DFT results

SiO2(101) (α-cristobalite, single SiOH: 4.9 nm⁻²), O atom (in Cl3HHfLaO2; bonded to Hf and La) of the adsorbed product of the step La-O-H* + HfCl4 → La-O-HfCl3* + HCl (earlier: LaCp3 binds at O-H and loses Cp as CpH, then H2O replaces the grafted group's Cp with OH, releasing CpH (twice)), at a coverage of 0.61/nm² by HSE06 ΔSCF on r2SCAN+rVV10 geometries (remark: not checked against measurements; the product may have lower forms) → XPS chemical shift of O 1s vs. O bonded to 2 H in H2O(g) -4.53 eV
amorphous indium gallium zinc oxide with an atomic ratio of In:Ga:Zn = 4:2:3, O atom (neighbours Ga at 1.83 Å (which has 4 O), Zn at 1.88 Å (4 O), In at 2.02 Å (5 O)), quenched, defect-free, sample ID 2 by LAK ΔSCF on r2SCAN geometries (remark: not checked against measurements; a learned potential made the glass) → O 1s XPS binding energy shift vs. the mean over O atoms in the defect-free film 0.30 eV
a-HfO2/a-SiO2 stack, O atom (bonded to 1 H at 0.97 Å, 1 Si at 1.71 Å and 1 Hf at 2.21 Å; bonded to the added H; 0.9 Å into the amorphous SiO2 from the interface) at interstitial H (charge +1; 1.7 Å into the amorphous SiO2 from the interface) in a stack by r2SCAN ΔSCF on HSE06 geometries (remark: atoms' shifts narrowly missed their lab check; one small model of the interface; includes this model's interface dipole) → O 1s chemical shift from the average binding energy in the bulk-like region of the amorphous HfO2 in the absence of the defect 3.53 eV
HfO2/SiO2 gate stack on Si(110), O atom (bonded to 2 Si at 1.61 to 1.63 Å with an angle of 134°; 0.4 Å into the amorphous HfO2 from the SiO2/HfO2 interface nearest the channel's upper face) in a stack by PBEsol ΔSCF on HSE06 geometries (remark: atoms' shifts narrowly missed their lab check; one small model of the interface; includes this model's interface dipole) → O 1s CLS (ref. mean BE inside a-SiO2 on the upper channel surface) 0.44 eV, O 1s core-level shift in the initial-state approximation, relative to the average for atoms inside the amorphous SiO2 covering the top face of the channel 0.45 eV, total minus initial-state O 1s core-level shift, both relative to the mean line inside the amorphous SiO2 on the channel's upper face -0.01 eV
amorphous InGaZnO4 (cooled at 3 K/ps), O atom (neighbours Ga at 1.84 Å (which has 4 O), Ga at 1.85 Å (4 O), Zn at 2.06 Å (5 O); H at 2.27 Å; 2.27 Å from the defect) at an O vacancy holding one H (charge -1; as H on metal; the missing O was bonded to 3 In; nearest metals In at 1.9 Å, In at 1.9 Å, In at 2.0 Å, Zn at 2.9 Å and Ga at 3.5 Å) by r2SCAN ΔSCF (remark: not checked against measurements; a learned potential made the glass; metals trap two of the electrons, and in HSE06 such forms are almost never as stable as charge +1; includes a lasting rearrangement of the glass; without the cell's charged background, about 0.2 eV higher per unit of positive charge) → O 1s XPS binding energy shift vs. the mean over O atoms in the defect-free film -0.09 eV
Al2O3 on GaN(0001), O atom (bonded to 2 Al at 1.69 to 1.71 Å with an angle of 98°; 2.9 Å from the defect's centre; 5.1 Å into the amorphous Al2O3 from the interface at the Ga face (0001) of GaN) at an O vacancy (charge +2; 4.8 Å into the amorphous Al2O3 from the interface at the Ga face (0001) of GaN) in a stack by HSE06 ΔSCF (remark: atoms' shifts narrowly missed their lab check; one small model of the interface; the glass has partly ordered; includes a wider rearrangement of the stack) → O 1s chemical shift from the average binding energy in the bulk-like region of the amorphous Al2O3 in the absence of the defect -1.29 eV
a-In-Ga-O (cation ratio In:Ga = 1:1), O atom (neighbours Ga at 1.83 Å (which has 4 O), In at 2.11 Å (6 O), In at 2.12 Å (5 O); 2.74 Å from the defect) at an O vacancy holding one H (charge +1; as H on metal; the missing O was bonded to 2 In and 1 Ga; nearest metals Ga at 1.7 Å, In at 2.1 Å, In at 2.8 Å, Ga at 3.1 Å and Ga at 3.2 Å) by HSE06 ΔSCF on r2SCAN geometries (remark: not checked against measurements; a learned potential made the glass; without the cell's charged background, about 0.2 eV higher per unit of positive charge) → O 1s XPS binding energy shift vs. the mean over O atoms in the defect-free film 0.06 eV
Si0.5Ge0.5(001)/SiO2 heterostructure with the Si0.5Ge0.5 epitaxially strained to Si, O atom (bonded to 1 H at 1.05 Å and 2 Si at 1.72 to 1.73 Å; bonded to the added H; 4.2 Å into the amorphous SiO2 from the interface) at interstitial H (charge +1; 4.8 Å into the amorphous SiO2 from the interface) in a stack by r2SCAN ΔSCF on HSE06 geometries (remark: atoms' shifts narrowly missed their lab check; one small model of the interface; the alloy is an ordered stand-in) → O 1s chemical shift from the average binding energy in the bulk-like region of the amorphous SiO2 in the absence of the defect 2.87 eV
a-In-Ga-O (cation ratio In:Ga = 1:5), O atom (neighbours Ga at 1.83 Å (which has 4 O), Ga at 2.01 Å (5 O), In at 2.24 Å (5 O); 3.27 Å from the defect) at an O vacancy (charge 0; the missing O was bonded to 2 In and 2 Ga; nearest metals In at 2.0 Å, In at 2.0 Å, Ga at 2.1 Å, Ga at 2.5 Å and Ga at 3.1 Å) by LAK ΔSCF on r2SCAN geometries (remark: not checked against measurements; a learned potential made the glass) → O 1s XPS binding energy shift vs. the mean over O atoms in the defect-free film -0.62 eV
amorphous indium gallium zinc oxide with an atomic ratio of In:Ga:Zn = 2:1:1, O atom (neighbours Zn at 1.90 Å (which has 4 O), Zn at 2.01 Å (4 O), In at 2.17 Å (5 O), In at 2.25 Å (5 O); 2.56 Å from the defect) at an O vacancy holding two H (charge 0; as two H on metals; the missing O was bonded to 1 In, 1 Ga and 2 Zn; nearest metals In at 1.9 Å, Ga at 2.0 Å, Zn at 2.1 Å, Zn at 2.2 Å and Zn at 3.6 Å) by LAK ΔSCF on r2SCAN geometries (remark: not checked against measurements; a learned potential made the glass) → O 1s XPS binding energy shift vs. the mean over O atoms in the defect-free film 0.10 eV
amorphous Al2O3 on amorphous SiO2, O atom (bonded to 1 Si at 1.63 Å and 2 Al at 1.87 to 1.88 Å; 2.5 Å from the defect's centre; 1.1 Å into the amorphous Al2O3 from the interface) at an O vacancy with added F (charge +1; 0.3 Å into the amorphous Al2O3 from the interface) in a stack by PBEsol ΔSCF on HSE06 geometries (remark: atoms' shifts narrowly missed their lab check; one small model of the interface; includes a wider rearrangement of the stack) → O 1s chemical shift from the average binding energy in the bulk-like region of the amorphous Al2O3 in the absence of the defect 1.85 eV, O 1s ΔBE (initial-state part, ref. mean BE inside a-Al2O3 without the defect) 1.59 eV, screening contribution to the O 1s binding-energy shift with respect to the average inside the a-Al2O3 without the defect 0.26 eV
amorphous Al2O3/monolayer MoS2 stack, O atom (bonded to 1 H at 0.96 Å and 2 Al at 1.82 to 1.88 Å; 0.5 Å from the defect's centre; 1.9 Å into the amorphous Al2O3 from the interface) at an O dangling bond (backed by two Al) with added H (charge 0; 1.7 Å into the amorphous Al2O3 from the interface) in a stack by HSE06 ΔSCF on HSE06+D3(BJ) geometries (remark: atoms' shifts narrowly missed their lab check; one small model of the interface; includes a wider rearrangement of the stack) → O 1s BE shift vs. the same atom without the defect -0.11 eV
bare RuAl(110), O atom (in C5CrO5; bonded to C and Cr) of reacted Cr(CO)6 (split into C5CrO5 (on Al and Ru) and CO (on Al and Ru)), coverage 1.00 per nm² by RPBE ΔSCF on r2SCAN+rVV10 geometries (remark: not checked against measurements; other products may be lower) → O 1s binding energy shift relative to O bonded to C in gas-phase Cr(CO)6 (work function of the adsorbate-free surface added) -4.11 eV
NH2/NH-terminated β-Si3N4(0001) with 6.0 NH2 nm⁻² and 6.0 NH nm⁻², O atom (in a molecule with no bond to the surface; bonded to H and C; donating an H bond to N) of intact adsorbed HCOOH, at a coverage of 0.67/nm² by PBEsol ΔSCF on r2SCAN+rVV10 geometries (remark: not checked against measurements) → O 1s core-level shift with respect to the O atom bound to H and C in gaseous HCOOH -3.68 eV
bixbyite In2O3 (#206), C–C complex (CO–CO), charge +2, atom: O with 4 In at 2.10 to 2.28 Å, 3.3 Å from the defect by r2SCAN ΔSCF (remark: such values missed their lab check) → O 1s core-level shift relative to the perfect crystal 1.09 eV, initial-state contribution to the O 1s core-level shift relative to the perfect crystal 1.14 eV, core-hole screening component of the oxygen 1s XPS chemical shift vs. the defect-free crystal -0.05 eV
adsorbate-free Ir(111), O atom (in C4CrO4; bonded to C; O-C 1.17 Å) of reacted Cr(CO)6 (split into C4CrO4 (on Ir) and 2 × CO (on Ir)), at a coverage of 0.98/nm² by PBEsol ΔSCF on r2SCAN+rVV10 geometries (remark: not checked against measurements; other products may be lower) → O 1s binding energy shift relative to O bonded to C in gas-phase Cr(CO)6 (work function of the adsorbate-free surface added) -3.42 eV
bare Rh(111), O atom (bonded to 3 Rh of the surface) of the adsorbed product of the step OH* → O* + H* (earlier: OH is adsorbed alone), coverage 1.01 per nm² by RPBE ΔSCF on r2SCAN+rVV10 geometries (remark: not checked against measurements; the product may have lower forms) → ΔEB(O 1s) relative to O bound to 2 H in H2O(g), with the adsorbate-free work function φ added to the Fermi-referenced EB -5.02 eV
cubic Sc2O3 (Ia-3), vacancy of O, charge 0, atom: O with 4 Sc at 2.10 to 2.14 Å, 2.7 Å from the defect by PBEsol ΔSCF on r2SCAN geometries (remark: such values missed their lab check) → O 1s core-level shift relative to the perfect crystal 0.01 eV
amorphous indium gallium zinc oxide with an atomic ratio of In:Ga:Zn = 1:2:1, O atom (neighbours Ga at 1.81 Å (which has 4 O), Ga at 1.89 Å (5 O), Zn at 2.07 Å (5 O), Zn at 2.43 Å (5 O); 2.55 Å from the defect) at an O vacancy holding one H (charge -1; as H on metal; the missing O was bonded to 1 In, 2 Ga and 1 Zn; nearest metals Ga at 1.6 Å, In at 1.8 Å, Ga at 2.1 Å, Zn at 2.6 Å and Zn at 3.6 Å) by LAK ΔSCF on r2SCAN geometries (remark: not checked against measurements; a learned potential made the glass; metals trap two of the electrons, and in HSE06 such forms are almost never as stable as charge +1; without the cell's charged background, about 0.2 eV higher per unit of positive charge) → O 1s XPS binding energy shift vs. the mean over O atoms in the defect-free film -0.76 eV
β-Ga2O3, S–vacancy complex (SO–VO), charge 0, on the O site with 3 Ga at 1.84 to 1.94 Å, atom: O with 3 Ga at 1.84 to 1.96 Å, 2.8 Å from the defect by PBEsol ΔSCF on r2SCAN geometries (remark: such values missed their lab check) → O 1s binding energy shift with respect to the corresponding site in the pristine bulk 0.16 eV, ΔEB(O 1s) relative to the perfect-crystal O site average -0.06 eV
amorphous HfO2/monolayer WS2 stack, O atom (bonded to 1 H at 0.97 Å and 1 Hf at 1.93 Å with an angle of 124°; 1.4 Å into the amorphous HfO2 from the interface) in a stack by HSE06 ΔSCF on HSE06+D3(BJ) geometries (remark: atoms' shifts narrowly missed their lab check; one small model of the interface) → O 1s binding energy shift relative to the average inside the amorphous HfO2 0.09 eV
GaN, O–vacancy complex (ON–VGa), charge -2, atom: O with 3 Ga at 1.89 to 1.90 Å, part of the defect by PBEsol ΔSCF on r2SCAN geometries (remark: such values missed their lab check) → O 1s binding energy minus that of oxygen substituting for nitrogen in charge state +1 -1.87 eV
a-In-Zn-O (cation ratio In:Zn = 1:2), O atom (of a hydroxyl; neighbours Zn at 1.94 Å (which has 4 O), In at 2.33 Å (4 O), In at 2.47 Å (7 O); H at 0.976 Å; 0.98 Å from the defect) at interstitial H (charge -1; as a hydroxyl; nearest metals Zn at 2.4 Å, Zn at 2.5 Å, In at 2.6 Å, In at 2.6 Å and In at 2.8 Å) by HSE06 ΔSCF on r2SCAN geometries (remark: a learned potential made the glass; it may ionize in a larger cell; metals trap two of the electrons, and in HSE06 such forms are almost never as stable as charge +1; includes a lasting rearrangement of the glass; without the cell's charged background, about 0.2 eV higher per unit of positive charge) → O 1s XPS binding energy shift vs. the mean over O atoms in the defect-free film 0.64 eV
amorphous SiO2 between W(110) electrodes with 1.8 more O per nm², O atom (bonded to 2 Si at 1.62 to 1.63 Å with an angle of 133°; 3.2 Å into the amorphous SiO2 from the electrode's outer plane) in a stack by LAK ΔSCF on r2SCAN geometries (remark: atoms' shifts narrowly missed their lab check; one small model of the interface; the stack has a lower, rebuilt form; the shift's zero is unsure by a few tenths of an eV) → O 1s CLS vs. mean BE in a-SiO2 at 3–5.5 Å from the metal -0.29 eV
SiO2 on Si(001) (model 4), O atom (bonded to 3 Si at 1.74 to 1.83 Å; 1.8 Å from the defect's centre; 6.1 Å into the amorphous SiO2 from the interface) at a Si dangling bond (backed by three O) (charge +1; 4.3 Å into the amorphous SiO2 from the interface) in a stack by r2SCAN ΔSCF on HSE06 geometries (remark: atoms' shifts narrowly missed their lab check; one small model of the interface; a final state kept from drawing electrons into an empty level) → O 1s BE shift vs. the same atom without the defect 2.90 eV
m-phase HfO2(010) film between TiN(001) contacts with 3.7 added oxygen atoms per square nanometer, O atom (bonded to 1 Ti at 1.70 Å and 1 Mg at 1.96 Å with an angle of 127°; bonded to the added Mg; 2.0 Å into the monoclinic HfO2(010) from the electrode's outer plane) at Mg on Hf's site (3.2 Å into the monoclinic HfO2(010) from the electrode's outer plane) in a stack by PBEsol ΔSCF on r2SCAN geometries (remark: atoms' shifts narrowly missed their lab check; one small model of the interface; the shift's zero is unsure by a few tenths of an eV) → oxygen 1s core-electron binding energy relative to its average between 3 and 5.5 Å from the metal in defect-free monoclinic HfO2(010) -1.40 eV, initial-state O 1s binding-energy shift with respect to the mean peak position 3–5.5 Å from the metal in monoclinic HfO2(010) without the defect -0.69 eV, final-state contribution to the O 1s core-level shift relative to the average line 3 to 5.5 Å from the metal in defect-free monoclinic HfO2(010) -0.71 eV
o-Hf0.5Zr0.5O2(100) on a-Al2O3, O atom (bonded to 2 Al at 1.79 to 1.92 Å and 1 Zr at 2.22 Å; 1.0 Å into the amorphous Al2O3 from the interface) in a stack by HSE06 ΔSCF (remark: atoms' shifts narrowly missed their lab check; one small model of the interface; the alloy is an ordered stand-in; includes this model's interface dipole) → O 1s binding energy minus its mean value inside the orthorhombic Hf0.5Zr0.5O2 0.06 eV
amorphous indium gallium zinc oxide with an atomic ratio of In:Ga:Zn = 5:1:3, O atom (neighbours Ga at 1.83 Å (which has 4 O), In at 2.03 Å (5 O), In at 2.15 Å (6 O)), quenched, defect-free, sample ID 3 by LAK ΔSCF on r2SCAN geometries (remark: not checked against measurements; a learned potential made the glass) → O 1s XPS binding energy shift vs. the mean over O atoms in the defect-free film -0.15 eV
bare TiSi2 (001) substrate (C54 phase), O atom (bonded to H and C, and to Ti of the surface) of intact adsorbed CF3COOH, at a coverage of 0.64/nm² by RPBE ΔSCF on r2SCAN+rVV10 geometries (remark: not checked against measurements; the thin slab distorts; the surface is metastable, as it has a lower form) → binding-energy shift ΔEb of the O 1s photoemission peak after adding the work function of the surface without adsorbates, taking O attached to H and C in gas-phase CF3COOH as zero -3.40 eV
ordered Hf0.5Zr0.5O2 (#7), Sb-for-Hf substitution (SbHf), polar orthorhombic phase, Hf and Zr in alternate (001) planes, charge -1, atom: O with 2 Zr at 2.09 to 2.20 Å, 1 Hf at 2.10 Å and 1 Sb at 2.56 Å, 2.6 Å from the defect by PBEsol ΔSCF on r2SCAN geometries (remark: such values missed their lab check) → O 1s binding energy shift with respect to the corresponding site in the pristine bulk -0.70 eV, ΔEB(O 1s) relative to the perfect-crystal O site average -0.47 eV
hydroxylated monoclinic HfO2(-111), with 2.3 terminal OH and 2.3 bridging OH per nm², O atom (bonded to H and C; accepting an H bond from O) of intact adsorbed hexafluoroacetylacetone (enol), coverage 0.76 per nm² by PBEsol ΔSCF on r2SCAN+rVV10 geometries (remark: not checked against measurements; at best metastable, as a reacted form is lower; a bond of the surface opens) → core-level O 1s binding-energy shift (relative to O bonded to H and C in gaseous Hhfac) -1.67 eV
a-In-Ga-O (cation ratio In:Ga = 3:1), O atom (of a hydroxyl; neighbours Ga at 1.90 Å (which has 3 O), In at 2.09 Å (6 O); H at 0.972 Å; 0.97 Å from the defect) at interstitial H (charge -1; as a hydroxyl; nearest metals Ga at 2.5 Å, In at 2.6 Å, In at 2.9 Å, Ga at 3.0 Å and In at 3.1 Å) by LAK ΔSCF on r2SCAN geometries (remark: a learned potential made the glass; metals trap two of the electrons, and in HSE06 such forms are almost never as stable as charge +1; without the cell's charged background, about 0.2 eV higher per unit of positive charge) → O 1s XPS binding energy shift vs. the mean over O atoms in the defect-free film 1.68 eV